DFT results

With PET-OMAD-S (machine-learned potential), we obtain for TiSi2 in Fm-3m a ΔE relative to Fddd of 677.8 meV per atom.